Computed values

Compound, System, Theory, Remark, Result
(CH3)3CNH2* dissociating into (CH3)3CNH* and H* on Mo (110) precovered with 1.1 methylbenzene per square nanometre, 1.75 nm² cell, harmonic transition-state theory on RPBE//rev-vdW-DF2, "may be too fast, as any rise to the separated fragments isn't counted", decadic logarithm of the forward rate coefficient in s⁻¹ at 200 °C 5.1; decadic logarithm of the forward rate coefficient in s⁻¹ at 300 °C 6.5; decadic logarithm of the forward rate coefficient in s⁻¹ at 400 °C 7.4
the reaction Ir(EtCp)(cod)* → Ir(EtCp)* + cod* on Ir(111) precovered with 3.7 NH per nm², "1.61 nm² cell, cod: 1,5-cyclooctadiene", harmonic transition-state theory on optB88-vdW//rev-vdW-DF2, "the same calculation in rev-vdW-DF2 missed its lab check on clean surfaces' barriers; the layer has a lower arrangement that the search missed; the search may have missed a lower arrangement of the layer; only an estimate, as no saddle converged; may be too fast, as any rise to the separated fragments isn't counted; DFT didn't follow the whole path", "decadic logarithm of the forward rate coefficient in s⁻¹ at 200 °C -8.9; decadic logarithm of the forward rate coefficient in s⁻¹ at 300 °C -5.0; decadic logarithm of the forward rate coefficient in s⁻¹ at 400 °C -2.3; log10 γ (reaction probability per gas-phase collision with the surface, no blocking by the layer, 300 °C) -11.9"
elementary step Ru(CH2CHCH2)2* + * → Ru(CH2CHCH2)(CH2CHCH)* + H* on Ru(0001), -, harmonic transition-state theory on optB88-vdW//rev-vdW-DF2, the same calculation in rev-vdW-DF2 missed its lab check on barriers, "decadic logarithm of the forward rate coefficient in s⁻¹ at 200 °C 10.8; decadic logarithm of the forward rate coefficient in s⁻¹ at 300 °C 11.1; decadic logarithm of the forward rate coefficient in s⁻¹ at 400 °C 11.4; log10 of the site-normalized backward rate constant in s⁻¹ at unit coverages, 300 °C 5.5"
HCOOH(a) → HCO(a) + OH(a) on the rhodium (100) surface, -, harmonic transition-state theory on r2SCAN+rVV10//rev-vdW-DF2, the same calculation in rev-vdW-DF2 missed its lab check on barriers, "decadic logarithm of the forward rate coefficient in s⁻¹ at 200 °C 10.2; decadic logarithm of the forward rate coefficient in s⁻¹ at 300 °C 10.4; decadic logarithm of the forward rate coefficient in s⁻¹ at 400 °C 10.5; log10 of the site-normalized backward rate constant in s⁻¹ at unit coverages, 300 °C 2.8; log10 of the reactive uptake coefficient per gas-surface collision at T = 300 °C 0.0"